Simulation summary

1. amorphous In-Zn-O with In:Zn = 1:2, O atom (bonded to 1 In and 3 Zn; 2.75 Å from the defect) at an O vacancy (charge +2; the missing O was bonded to 2 In and 2 Zn; nearest metals In at 2.2 Å, Zn at 2.2 Å, In at 2.3 Å, Zn at 2.8 Å and Zn at 3.4 Å): HSE06 on r2SCAN geometries (remark: such values missed their lab check; a learned potential made the glass; the sign means little, as η is near 1) quadrupole coupling C_Q of ¹⁷O -2.24 MHz
2. reaction Rh(acac)(cod)* → Rh(cyclo[CCH2CH2CHCHCH2CH2CH])(acac)* + H* on Rh(211) precovered with 7.9 NH per nm², 1.78 nm² cell, acac: acetylacetonate, cod: 1,5-cyclooctadiene: harmonic transition-state theory on optB88-vdW//rev-vdW-DF2 (remark: the same calculation in rev-vdW-DF2 missed its lab check on clean surfaces' barriers; the surface itself rearranges; the layer rearranges into a higher form than its reference, and a lower one may exist; may be too fast, as any rise to the separated fragments isn't counted) log10 of the forward rate constant in s⁻¹ (200 °C) -0.6, log10 of the forward rate constant in s⁻¹ (300 °C) 1.8, log10 of the forward rate constant in s⁻¹ (400 °C) 3.4
3. gas-phase reaction Sc(OAc)3 → Sc(OAc)2 + OAc: a collision-limit estimate on r2SCAN-D4//PBE0-D3(BJ) (remark: not checked against measurements) log10 of an upper bound on the high-pressure rate constant in s⁻¹ (200 °C) -38.3, log10 of an upper bound on the high-pressure rate constant in s⁻¹ (300 °C) -28.2, log10 of an upper bound on the high-pressure rate constant in s⁻¹ (400 °C) -21.0
4. AlH2(Me-amd) adsorbed on Al-terminated RuAl(100), Me-amd: N,N'-dimethylacetamidinate: detailed balance with unit sticking on r2SCAN+rVV10//rev-vdW-DF2 (remark: the same calculation in rev-vdW-DF2 missed its lab check on binding energies) log10 of the desorption rate constant in s⁻¹ (400 °C) -0.1
5. Al(CH2CHCH2)(N(CH3)2)2 on the Al-terminated Ni2Al3(10-11) surface: optB88-vdW//rev-vdW-DF2 (remark: the same calculation in rev-vdW-DF2 missed its lab check) adsorption energy (negative if bound) -3.47 eV, formation energy (against Al(s), CH4(g), NH3(g) and H2(g)) 2.87 eV
6. Ru diffusion in bulk Ir: RPBE (remark: the same calculation in r2SCAN missed its lab check; not relaxed in its magnetic state) activation energy including any defect formation 4.26 eV
7. 4H-silicon carbide, defect pair of Sc substituting for Si and the F interstitial (Sc_Si–F_i), 4H polytype, charge +1, spin 1/2, on the quasi-cubic site of Si, about Cs symmetry, nucleus: C with 3 Si at 1.86 to 1.88 Å and 1 Sc at 2.17 Å, with the most spin: DD-PBE0 on HSE06 geometries isotropic ¹³C hyperfine coupling a 55.6 MHz, axial ¹³C hyperfine coupling b (A∥ = a + 2b) 52.0 MHz, net spin on the atom (in its Voronoi cell) 0.539 electrons
8. Si(OH)2-Si + NH2O⁻ reaction in water (Si–Si cleavage, (100)-like edge of the H-capped Si10 cage), 3 added explicit waters, c(etchant) = 1 mol/L, along the associative path: r2SCAN-D4/SMD//B3LYP-D4 (remark: this method missed its lab check) Gibbs energy of the reactant complex relative to the separated reactants (25 °C) -37.9 kJ/mol, Gibbs energy of the first transition state relative to the separated reactants (Si-O forms, 25 °C) 5.8 kJ/mol, Gibbs energy of the first intermediate relative to the separated reactants (adduct, 25 °C) -10.4 kJ/mol, Gibbs energy of the second intermediate relative to the separated reactants (with the bond broken and a new group on the center, 25 °C) -38.7 kJ/mol, Gibbs energy of the third transition state relative to the separated reactants (H transfer, 25 °C) -26.8 kJ/mol, Gibbs energy of the product complex relative to the separated reactants (25 °C) -95.8 kJ/mol